First-principles data

r2SCAN+U predicts that NiZnF6 (#148) has a highest polar longitudinal frequency of 685 cm-1. r2SCAN meta-GGA predicts that Ni4ZrHf2As4 (#6) (at 600 K) (remark: metallic, and in good metals electrons carry most of the heat; the lattice part leaves out scattering by electrons, so may be too high) has a lattice thermal conductivity of 2.1 W/(m K), an isotopically pure lattice thermal conductivity of 2.1 W/(m K), a lattice thermal conductivity in 100 nm grains of 1.7 W/(m K), a lattice thermal diffusivity of 0.83 mm²/s, an isochoric heat capacity of 2.56 MJ/(m³ K) and a heat capacity weighted anharmonic linewidth percent of frequency of 2.8.